crystal	case	method	remark	¹¹⁵In nuclear quadrupole coupling constant (C_Q) [MHz]
reduced-density amorphous InGaZnO4 (ρ = 4.75 g cm⁻³)	In atom (bonded to 5 O at 2.08 to 2.31 Å), undefected host, quenched structure no. 1	LAK on r2SCAN geometries	such values missed their lab check, which had only other elements; a learned potential made the glass	-178
amorphous phase of In-Ga-Zn-O with 2:1:1 cation stoichiometry	In atom (bonded to 5 O; 3.79 Å from the defect) at an O vacancy holding one H (charge +1; as H on metal; the missing O was bonded to 2 Ga and 1 Zn; nearest metals Ga at 1.8 Å, Zn at 1.9 Å, Ga at 2.6 Å, Ga at 2.7 Å and Ga at 3.7 Å)	HSE06 on r2SCAN geometries	such values missed their lab check, which had only other elements; a learned potential made the glass	-382